{"formula": "hexagonal Ni3InSn2", "sg": "P6/mmm", "case": "under biaxial strain of -3% in the (0001) plane", "xc": "PBEsol", "cell volume per atom [Å3/atom]": 16.1}
{"formula": "tetragonal V2In", "sg": "I4/mmm", "case": "+3% axial strain along [001] at fixed cross-section", "xc": "PBEsol", "in-plane ρλ product [10⁻¹⁶ Ω m²]": 9.068, "strain energy [meV/atom]": 8.913, "applied uniaxial stress (σ > 0 for tension) [GPa]": 5.822}
{"formula": "tetragonal Sr2AgMg", "sg": "P4/mmm", "xc": "PBEsol", "lowest zone-center optical phonon frequency (negative if imaginary) [cm^-1]": 71.76}
{"formula": "monoclinic CuGeSiP3", "sg": "Cm", "xc": "PBEsol", "DOS near E_F (about ±0.2 eV) [states/eV per atom]": 0.080, "polycrystalline shear modulus in the Voigt-Reuss-Hill approximation [GPa]": 53.96, "Young's modulus (Voigt–Reuss–Hill average) [GPa]": 136.6, "Poisson's ratio (Voigt–Reuss–Hill average)": 0.266, "isotropic aggregate V_P [km/s]": 6.594, "isotropic aggregate V_S [km/s]": 3.726}
{"formula": "cubic ordered Sn0.125Si0.875C", "sg": "F-43m", "xc": "GFN1-xTB (tight binding)", "bulk modulus B_0 [GPa]": 198}
{"formula": "monoclinic Ba3SrGe2S8", "sg": "Pm", "xc": "PBEsol", "formation enthalpy [eV/atom]": -1.52}
{"formula": "cubic Sn3InN", "sg": "Pm-3m", "xc": "HSE06", "lowest zone-center optical phonon frequency (negative if imaginary) [cm^-1]": -234.2}
{"formula": "rhombohedral ordered GaP0.6Sb0.4", "sg": "R3m", "case": "+1.6% uniaxial deformation along [11-20]", "xc": "PBEsol", "lowest zone-center optical phonon frequency (negative if imaginary) [cm^-1]": 35.52}
{"formula": "Cs2HfCl4Br2", "sg": "I4/mmm", "xc": "r2SCAN+rVV10", "remark": "doubtful", "m_e* [m₀]": 1.66}
{"formula": "NaCl-type stannous selenide", "case": "-1.2% uniaxial deformation along [110]", "xc": "PBEsol", "remark": "doubtful; without LO-TO splitting", "ω_max(Γ) [cm^-1]": 48}
{"formula": "rhombohedral AuAlS2", "sg": "R-3m", "xc": "SCAN", "remark": "doubtful: it includes the strain energy of another functional's geometry", "formation enthalpy [eV/atom]": -0.89}
{"formula": "trigonal VSiGe", "sg": "P3212", "xc": "HSE06", "cell volume per atom [Å3/atom]": 13.3}
{"formula": "tetragonal SrLa2Ag", "sg": "P4mm", "xc": "HSE03", "remark": "doubtful", "average electron speed at the Fermi level [10⁵ m/s]": 2.461}
{"formula": "orthorhombic Cs2TlPO4", "sg": "Imm2", "xc": "r2SCAN", "formation enthalpy [eV/atom]": -2.11}
{"formula": "In3GaSb4", "sg": "P-4m2", "xc": "HSE06", "theoretical band gap E_g [eV]": 0.27}
{"formula": "orthorhombic CuAl7", "sg": "Cmmm", "xc": "HSE06", "cell volume per atom [Å3/atom]": 15.7}